Computed values

Q: What does DFT-HSE06 give for Al3CuNiPt (P3m1) (+2.4% uniaxial strain along [1-100], other dimensions held) (remark: doubtful)?
A: The strain energy is 6.297 meV atom⁻¹.

Q: What does DFT-PBEsol give for Ge2SiSn (P3m1) (+3% uniaxial strain along [1-100])?
A: The strain energy is 7.026 meV atom⁻¹ and the axial stress under uniaxial loading (tensile positive) is 2.933 GPa.

Q: What does rigid-ion Morse (force field) give for CoNiO2 (R-3m) (+1.2% biaxial strain in the (0001) plane)?
A: The strain energy is 1.732 meV atom⁻¹ and the ⟨σ_∥⟩ (tension positive) is 1.701 GPa.

Task: estimate the CHGNet 0.3.0 (machine-learned potential) result for Heusler Cu2InSc (-2% biaxial strain in the (001) plane).
Answer: strain energy 0.479 meV atom⁻¹ and ⟨σ_∥⟩ (tension positive) -0.290 GPa

Task: estimate the PET-OMat-S (machine-learned potential) result for Cu3Au-type MnNi3 (+2% uniaxial strain along [110]).
Answer: strain energy 3.078 meV atom⁻¹ and axial stress under uniaxial loading (tensile positive) 4.242 GPa

Task: estimate the PBEsol+D3(BJ) result for Mg2SeTe3Zn2 (P-4m2) (+2.25% shear strain between [100] and [001]).
Answer: strain energy 0.782 meV atom⁻¹ and tangential stress 0.403 GPa

Task: estimate the DFT-PBEsol result for BaSrTe2 (P4/mmm) (-2% uniaxial strain along [001]).
Answer: strain energy 4.406 meV atom⁻¹ and axial stress under uniaxial loading (tensile positive) -1.830 GPa

Q: What does DFT-HSE06 give for AlNbRu2 (Fm-3m) (+1% biaxial strain in the (001) plane)?
A: The strain energy is 4.642 meV atom⁻¹ and the ⟨σ_∥⟩ (tension positive) is 5.114 GPa.

Q: What does optB86b-vdW give for PtS (P4_2/mmc) (-0.8% biaxial strain in the (110) plane)?
A: The strain energy is 1.020 meV atom⁻¹ and the ⟨σ_∥⟩ (tension positive) is -1.066 GPa.

Q: What does rVV10 give for S2SeTeW2 (Cm) (+0.5% uniaxial strain along [001])?
A: The strain energy is 0.278 meV atom⁻¹ and the axial stress under uniaxial loading (tensile positive) is 0.829 GPa.

Task: estimate the DFT-r2SCAN result for PbSnSe2 (P4/mmm) (-1.6% biaxial strain in the (001) plane).
Answer: strain energy 6.718 meV atom⁻¹ and ⟨σ_∥⟩ (tension positive) -2.481 GPa

Q: What does PBEsol+D3(BJ) give for Cs2K2Mg4SbAs3 (I4mm) (-1.5% biaxial strain in the (001) plane)?
A: The strain energy is 2.476 meV atom⁻¹ and the ⟨σ_∥⟩ (tension positive) is -0.958 GPa.

Task: estimate the DFT-PBEsol result for AsCl4FFr2O (I4mm) (-0.8% uniaxial strain along [001]) (remark: doubtful: the cell isn't fully relaxed).
Answer: strain energy 0.150 meV atom⁻¹ and axial stress under uniaxial loading (tensile positive) -0.234 GPa

Task: estimate the DFT-r2SCAN result for Ba3O7Sr4 (Immm) (-3.6% uniaxial strain along [001]).
Answer: strain energy 9.346 meV atom⁻¹ and axial stress under uniaxial loading (tensile positive) -4.412 GPa

Task: estimate the rVV10 result for AsFO (Pna2_1) (+2% uniaxial strain along [001]) (remark: doubtful: it relaxed to a cell whose proportions differ from the given one's by over 8%).
Answer: strain energy 0.265 meV atom⁻¹ and axial stress under uniaxial loading (tensile positive) 0.263 GPa

Task: estimate the r²SCAN+SOC result for Ge3Ni4Sn5 (P-43m) (+1.6% uniaxial strain along [001]).
Answer: strain energy 1.837 meV atom⁻¹ and axial stress under uniaxial loading (tensile positive) 2.052 GPa

Task: estimate the DFT-PBEsol result for Sc3In3Al2N8 (P2/m) (-2% uniaxial strain along [010]).
Answer: strain energy 4.769 meV atom⁻¹ and axial stress under uniaxial loading (tensile positive) -7.037 GPa

Task: estimate the DFT-PBEsol result for Be2MgS2Se (Cc) (-2.4% uniaxial strain along [001]).
Answer: strain energy 3.038 meV atom⁻¹ and axial stress under uniaxial loading (tensile positive) -2.288 GPa

Task: estimate the N12 result for L10 AuCu (-0.8% uniaxial strain along [001]) (remark: doubtful: the k-mesh, or the interpolation on it, may be too coarse).
Answer: strain energy 0.338 meV atom⁻¹ and axial stress under uniaxial loading (tensile positive) -0.469 GPa

Task: estimate the WC result for BCuS2 (I-42d) (+0.75% biaxial strain in the (100) plane).
Answer: strain energy 0.776 meV atom⁻¹ and ⟨σ_∥⟩ (tension positive) 1.345 GPa

Q: What does PBEsol+D3 give for CaClI (C2/m) (-3% uniaxial strain along [001])?
A: The strain energy is 2.808 meV atom⁻¹ and the axial stress under uniaxial loading (tensile positive) is -0.943 GPa.

Q: What does PET-OMat-S (machine-learned potential) give for AlAsBSb (Pmm2) (+4.5% uniaxial strain along [001], other dimensions held)?
A: The strain energy is 17.18 meV atom⁻¹ and the axial stress under uniaxial loading (tensile positive) is 5.575 GPa.

Q: What does DFT-PBEsol give for As4GaIn4P (R3m) (+3% biaxial strain in the (0001) plane)?
A: The strain energy is 17.20 meV atom⁻¹ and the ⟨σ_∥⟩ (tension positive) is 3.321 GPa.

Task: estimate the DFT-PBEsol result for LiZnN (F-43m) (-1% uniaxial strain along [111]).
Answer: strain energy 0.637 meV atom⁻¹ and axial stress under uniaxial loading (tensile positive) -1.987 GPa